Simulation summary

NaPt₂Se₃ (space group P-3m1) by r²SCAN -> electric field gradient V_zz at Na -0.48 ×10²¹ V/m², asymmetry parameter η of the Na EFG tensor 0.00, size of the Na NMR quadrupolar coupling C_Q 1.21 MHz, frequency of the uppermost Na NQR line 0.607 MHz, electric field gradient V_zz at Se -12.0 ×10²¹ V/m², asymmetry parameter η of the Se EFG tensor 0.44
MgZn₂Ga₃ (space group R-3m) by r²SCAN -> electric field gradient V_zz at Mg 0.81 ×10²¹ V/m², asymmetry parameter η of the Mg EFG tensor 0.00, size of the Mg NMR quadrupolar coupling C_Q 3.91 MHz, frequency of the uppermost Mg NQR line 1.17 MHz, electric field gradient V_zz at Ga 3.43 ×10²¹ V/m², asymmetry parameter η of the Ga EFG tensor 0.57
Ca₂Au₂Pb (space group P4/mbm) by r²SCAN -> electric field gradient V_zz at Ca 1.98 ×10²¹ V/m², asymmetry parameter η of the Ca EFG tensor 0.32, size of the Ca NMR quadrupolar coupling C_Q 1.96 MHz, frequency of the uppermost Ca NQR line 0.415 MHz, electric field gradient V_zz at Pb 13.4 ×10²¹ V/m², asymmetry parameter η of the Pb EFG tensor 0.00
ZrRhZn₄ (space group F-43m) by r²SCAN -> electric field gradient V_zz at Zr 0.00 ×10²¹ V/m², electric field gradient V_zz at Rh 0.00 ×10²¹ V/m², electric field gradient V_zz at Zn -0.62 ×10²¹ V/m², asymmetry parameter η of the Zn EFG tensor 0.00, size of the Zn NMR quadrupolar coupling C_Q 1.83 MHz, frequency of the uppermost Zn NQR line 0.549 MHz